gas-phase dissociation MoCl5(OSiMe3) → MoCl5 + OSiMe3 by ωB97M-V//ωB97X-D3(BJ) (remark: not checked against measurements) => bond dissociation energy at 0 K 2.31 eV
gas-phase dissociation TiEt4 → TiEt3 + C2H5 by r²SCAN-D4//ωB97X-D3(BJ) (remark: not checked against measurements) => bond dissociation energy at 0 K 2.48 eV
gas-phase dissociation GaMe3(SMe2) → GaMe2(SMe2) + CH3 by CCSD(T)//ωB97X-D3(BJ) (remark: not checked against measurements) => bond dissociation energy at 0 K 3.30 eV
gas-phase dissociation CoCp(C2Me2) → Co(C2Me2) + Cp, C2Me2: 2-butyne by ωB97M-V//ωB97X-D3(BJ) (remark: not checked against measurements; a ground state's spin is unsure) => bond dissociation energy at 0 K 4.14 eV
gas-phase dissociation SbH2(OSiMe3) → SbH2 + OSiMe3 by ωB97M-V//ωB97X-D3(BJ) (remark: not checked against measurements) => bond dissociation energy at 0 K 3.37 eV
gas-phase dissociation Te(NH2)(NHtBu) → Te(NH2) + NHtBu by CCSD(T)//ωB97X-D3(BJ) (remark: not checked against measurements) => bond dissociation energy at 0 K 2.20 eV
gas-phase dissociation MoO2H(iPr-amd) → Mo(O)H(iPr-amd) + O, iPr-amd: N,N'-diisopropylacetamidinato by ωB97M-V//ωB97X-D3(BJ) (remark: not checked against measurements; a ground state's spin is unsure) => bond dissociation energy at 0 K 6.10 eV
gas-phase dissociation ScCl2(NHtBu) → ScCl(NHtBu) + Cl by B2GP-PLYP-D3(BJ)//ωB97X-D3(BJ) (remark: not checked against measurements) => bond dissociation energy at 0 K 5.43 eV
gas-phase dissociation Ru(CO)(tBu-dad) → Ru(tBu-dad) + CO, tBu-dad: 1,4-di-tert-butyl-1,4-diazabutadiene by ωB97M-V//ωB97X-D3(BJ) (remark: not checked against measurements; far from the other functionals; a ground state's spin is unsure) => bond dissociation energy at 0 K 2.05 eV
gas-phase dissociation Mg(NH2)(NHtBu) → Mg(NHtBu) + NH2 by r²SCAN-D4//ωB97X-D3(BJ) (remark: not checked against measurements) => bond dissociation energy at 0 K 3.36 eV
gas-phase dissociation W(vtms)(CO)4 → W(CO)4 + SiMe3(vinyl), vtms: vinyltrimethylsilane by PBE0-D3(BJ)//ωB97X-D3(BJ) (remark: not checked against measurements) => bond dissociation energy at 0 K 2.10 eV
gas-phase dissociation CrCp(CO)2(NO) → Cr(CO)2(NO) + Cp by PBE0-D3(BJ)//ωB97X-D3(BJ) (remark: not checked against measurements; the double hybrid and the other functionals disagree) => bond dissociation energy at 0 K 4.25 eV
gas-phase dissociation AsMe2(NHtBu) → AsMe2 + NHtBu by PBE0-D3(BJ)//ωB97X-D3(BJ) (remark: not checked against measurements) => bond dissociation energy at 0 K 2.61 eV
gas-phase dissociation Ge(OMe)4 → Ge(OMe)3 + OCH3 by CCSD(T)//ωB97X-D3(BJ) (remark: not checked against measurements) => bond dissociation energy at 0 K 4.07 eV
CuCl(py) → CuCl + py in the gas phase, py: pyridine by CCSD(T)//ωB97X-D3(BJ) (remark: not checked against measurements) => bond dissociation energy at 0 K 2.16 eV
reaction Pt(CO)3(NH3)(g) → Pt(CO)3(g) + NH3(g) by CCSD(T)//ωB97X-D3(BJ) (remark: not checked against measurements) => bond dissociation energy at 0 K 0.20 eV